DFT results

monoclinic Li(XeF2)3(AsF6) (P2_1, monoclinic) by r2SCAN+rVV10 shifted to the HSE06 gap → onset of direct absorption at 1 per μm 5.03 eV, theoretical onset above band gap 0.08 eV, onset of direct absorption at 10 per μm 5.62 eV, direct absorption at 589 nm 0.00 per μm, efficiency of an ideal solar cell 0.5 μm thick by direct absorption 0.0 %
KHgAsCl6 (P312) by r2SCAN+rVV10 shifted to the HSE06 gap → onset of direct absorption at 1 per μm 4.09 eV, theoretical onset above band gap 0.38 eV, onset of direct absorption at 10 per μm 4.59 eV, direct absorption at 589 nm 0.00 per μm, efficiency of an ideal solar cell 0.5 μm thick by direct absorption 0.0 %